Task: estimate the PBEsol (partly with r2SCAN force constants) + T-matrix and Boltzmann transport result for Ni on Ga's site in beta-Ga2O3 (C2/m) (octahedral Ga site, charge +1, no free-carrier scattering, 1e20 defects/cm³, averaged over directions) (remark: the same calculation in r2SCAN missed its lab check on dopants that give free carriers; the defect's scattering is probably a little low; the change in the bonds probably reaches beyond the atoms calculated).
Answer: k$_{L}$ (T = 200 K) 25.6 W/(m·K), k$_{L}$ (T = 400 K) 11.6 W/(m·K) and k$_{L}$ (T = 600 K) 7.59 W/(m·K)